At the HSE06 ΔSCF on r²SCAN geometries level, an Al(Hf)-N(O) pair in monoclinic HfO₂ (charge +2, on the O site with 3 Hf at 2.04 to 2.14 Å, atom: Hf with 6 O at 2.03 to 2.22 Å and 1 N at 2.43 Å, 2.2 Å from the defect) (remark: such values missed their lab check, which had only other elements; the frozen core may make Hf's shifts 10 to 20% too large) shows a Hf 4f BE shift vs. pristine crystal of 0.49 eV.